compound & space group & system & method & result & lab value \\
\hline
HfZrS4 & P-3m1 & -4.5% uniaxial strain along [1-100] & PBE+D3(BJ) & average transverse strain 0.832 % & - \\
Bi$_{2}$Ge$_{2}$Te$_{5}$ & #8 & - & DFT (PBE) & lattice constant a 13.83 Å; lattice parameter b 6.197 Å; cell length c 9.761 Å; theoretical density 6.608 g/cm³; average distance from each atom to its closest neighbor 2.877 Å; β (conventional cell) 133.8 degrees & Bi2Ge2Te5 (trigonal, P-3m1): density = 7.17 g/cm³ (293 K, calculated from lattice parameters) \\
NbSnTe$_{8}$Zr$_{2}$ & #10 & - & WC & atomic volume 29.6 Å3/atom & - \\
zinc blende SZn & - & -0.5% (001) biaxial strain & DFT (PBEsol) & strain energy 0.386 meV per atom; average in-plane normal stress (+ tensile, − compressive) -0.475 GPa & - \\